First-principles data

* WNi2Ir2 (C2/m, monoclinic): r2SCAN site magnetic moment (max.) 0.28 Bohr magnetons, saturation magnetization 0.13 T, Fermi-level spin polarization magnitude 32 %, magnetic energy difference ΔE = E_other − EFM (lowest-energy other order) 3 meV per magnetic atom
* ThUC4 (P4/mmm): r2SCAN site magnetic moment (max.) 1.74 Bohr magnetons, saturation magnetization 0.00 T, Fermi-level spin polarization magnitude 0.0 %, magnetic energy difference ΔE = E_other − EFM (lowest-energy other order) -41 meV per magnetic atom
* LiCo3O5 (P-1, triclinic): r²SCAN+U site magnetic moment (max.) 2.97 Bohr magnetons, saturation magnetization 0.00 T, magnetic energy difference ΔE = E_other − EFM (lowest-energy other order) -5 meV per magnetic atom
* CsCrCl2F (P3121, trigonal): r2SCAN site magnetic moment (max.) 3.25 Bohr magnetons, saturation magnetization 0.40 T, magnetic energy difference ΔE = E_other − EFM (lowest-energy other order) 37 meV per magnetic atom